| Compound | Symmetry | Functional | Remark | Result |
|---|---|---|---|---|
| Ba2Te3 | P-1 | r2SCAN+rVV10 | - | elastic constant (C44) 11.9 GPa; elastic constant (C55) 7.3 GPa; elastic constant (C66) 25.2 GPa; elastic constant (C14) -2.2 GPa; elastic constant (C15) 5.4 GPa; elastic constant (C16) -1.6 GPa |
| CaMnAl4SiO3(PO4)3(OH)5 | C2/m | r2SCAN+U | - | electron mass (at 13° from c) 1.0 m_e; electron mass (along b) 1.1 m_e; electron mass (at 13° from the normal to the bc plane) 1.1 m_e |
| VHfB4 | Immm | r2SCAN | - | reflectance (450 nm) 44 %; reflectance (550 nm) 49 %; reflectance (633 nm) 53 %; reflectance (650 nm) 54 % |
| BiRhBaSb | P4/nmm | r2SCAN+rVV10 | - | formation energy -0.77 eV per atom |
| InSr5Se6 | C2/m | r2SCAN+rVV10 | - | electron effective mass 5.90 electron masses |
| Sc5CBi2Sb | P4/mmm | r2SCAN | - | magnetisation 0.073 T; spin polarisation at Fermi level 20 % |
| Sc3AsO7 | C2221 | r2SCAN | - | electrons per atom (filled shells, Sc 3d) 1.1; band centre from the valence band top (filled shells, Sc 3d) -2.74 eV; electrons per atom (filled shells, As 4s) 0.6; band centre from the valence band top (filled shells, As 4s) -9.49 eV; electrons per atom (filled shells, As 4p) 1.1; band centre from the valence band top (filled shells, As 4p) -5.78 eV |
| Y2RhIr4Ge3 | P-4m2 | r2SCAN | metallic, and in good metals electrons carry most of the heat | bulk over shear modulus 3.32; longitudinal sound speed 4.65 km/s; transverse sound speed 2.16 km/s; mean sound speed 2.43 km/s; Debye temperature 277 K; minimum lattice thermal conductivity 0.73 W/(m K) |